First-principles data

r²SCAN+rVV10 gives Fm3̄m gold (110)/P2₁2₁2 As₂SO₆ (001) (remark: this method failed a lab check: work of separation) a W_sep of 0.418 J/m^2.